* InAlO3 in Cm: GGA-PBEsol ω_max(Γ) of the simulation cell 754.6 1/cm
* monoclinic Cu2SnS3(0 1 0) surface, 17.4 Å film: GGA-PBE electron affinity χ 4.89 eV
* 4H-SnS2 in #186, two-dimensional crystal, 1 layer: rSCAN electron affinity χ 5.19 eV [measured: SnS2 (P-3m1): electron affinity 4.16 eV (single crystal, 300 K, slight surface contamination, possible band bending, XPS and IPES)]
* PbB2SnO6 in #148, neutral point defect Va(B), 40-atom cell: GGA-PBEsol net spin magnetisation per cell 1 Bohr magnetons, maximum site-projected spin moment 0.161 Bohr magnetons